rhombohedral Ge₉C (R3m, rhombohedral), constrained to the Si₉C lattice
functional: r2SCAN
remark: without LO-TO splitting
highest-frequency Γ mode without LO–TO splitting: 700 cm^-1